Calculated properties

| Formula | Case | Functional | Remark | 200 °C forward rate constant per site at unit coverages, log10(k/s⁻¹) | 300 °C forward rate constant per site at unit coverages, log10(k/s⁻¹) | 400 °C forward rate constant per site at unit coverages, log10(k/s⁻¹) | log10 of the reverse rate constant in s⁻¹ at 300 °C, per site at unit coverages |
|---|---|---|---|---|---|---|---|
| reaction Ru(chd)* + O* → Ru(cyclo[CH2CHCHCHCHCH])* + OH* on Ru(0001) | chd: 1,3-cyclohexadiene | harmonic transition-state theory on optB88-vdW//rev-vdW-DF2 | the same calculation in rev-vdW-DF2 missed its lab check on barriers | -0.2 | 2.2 | 3.8 | 5.4 |